Computed values

Q: What does r²SCAN give for palladium pyrophosphate (Pd₂P₂O₇) in C2/m?
A: The formation energy per atom is -1.61 eV atom⁻¹.

Q: What does r²SCAN give for ScMgSi in Cmcm?
A: The volume is 20.0 Å³ per atom.

Task: estimate the r²SCAN result for SrPbLuTaO₆ in R3.
Answer: formation energy per atom -3.03 eV atom⁻¹

Task: estimate the r²SCAN+rVV10 result for Cs2PtH2 in I4/mmm.
Answer: crystallographic density Dx 6.12 g/cm³, E_compound − E_competing phases -24 meV per atom and cohesive energy (E_coh) 2.86 eV atom⁻¹

Q: What does r²SCAN give for barium magnesium orthosilicate (BaMgSiO₄) in P6₃?
A: The compression modulus is 83 GPa.

Q: What does r²SCAN+rVV10 give for LaNF in C2/m?
A: The crystallographic density Dx is 6.23 g/cm³ and the cohesive energy (E_coh) is 5.96 eV atom⁻¹.

Task: estimate the GGA-PBEsol result for Cs₂Mn₅O₉ in P3̄m1.
Answer: crystallographic density Dx 5.42 g/cm³

Q: What does r²SCAN+rVV10 give for Rb₂Be₂PtSe₄ in C2/m?
A: The formation energy per atom is -1.00 eV atom⁻¹.

Task: estimate the GGA-PBEsol result for Na2U3F12 in P3 (remark: the magnetic order is undecided).
Answer: magnetic moment 0.47 Bohr magnetons per atom

Task: estimate the LDA against the same structure result for Ti₂ZnN in P6₃/mmc (compare: structure).
Answer: LDA energy above the lower-energy polymorph in the trial report 52 meV per atom

Q: What does r²SCAN give for Ho₅Th₃S₆ in R3̄m?
A: The volume is 24.0 Å³ per atom.

Task: estimate the r²SCAN+rVV10 result for LiAgPdI₆ in C2/c.
Answer: formation energy per atom -0.45 eV atom⁻¹

Task: estimate the LDA force theorem result for Fe₇Sn in Im3̄m (transition: Curie).
Answer: Curie-Weiss temperature ΘCW from force-theorem exchange parameters 1672 K, width of the magnon spectrum from force-theorem calculations 701 meV and magnon stiffness calculated with the force theorem 289 meV Å²

Task: estimate the r²SCAN+rVV10 result for Cs₂Zr(PO₄)₂ in P3̄m1.
Answer: magnetic moment 0.00 Bohr magnetons per atom

Task: estimate the HSE result for Ca₂SbI in R3̄m.
Answer: theoretical E_gap 1.73 eV

Task: estimate the PBE+U result for Mn₃O₅ in P1̄.
Answer: magnetic moment 1.38 Bohr magnetons per atom

Q: What does r²SCAN give for SrNi₂ in P6₃/mmc?
A: The crystallographic density Dx is 6.65 g/cm³, the E_compound − E_competing phases is 156 meV per atom, the cohesive energy (E_coh) is 3.58 eV atom⁻¹ and the density of states at the Fermi energy is 0.73 per eV per atom.

Q: What does r²SCAN give for BaZnTl in P6₃/mmc?
A: The shear modulus is 14 GPa and the Young's modulus of elasticity is 36 GPa.

Q: What does r²SCAN give for PtZnGa in Pnma?
A: The formation energy per atom is -0.55 eV atom⁻¹.

Task: estimate the r²SCAN+U result for K2Ag4Cr3O12 in P1 (no spin).
Answer: volume 15.8 Å³ per atom

Task: estimate the r²SCAN result for MgMn₃Ni₃Ir in R3̄m.
Answer: volume 13.1 Å³ per atom

Q: What does r²SCAN+U give for KCoO₂ in P3₂21?
A: The magnetic moment is 0.00 Bohr magnetons per atom.

Task: estimate the r²SCAN+rVV10 result for NaMn₂Mo₂O₁₀H₃ in C2/m.
Answer: magnetic moment 0.00 Bohr magnetons per atom

Task: estimate the r²SCAN result for LiOsO₂F₂ in P2₁2₁2.
Answer: magnetic moment 0.00 Bohr magnetons per atom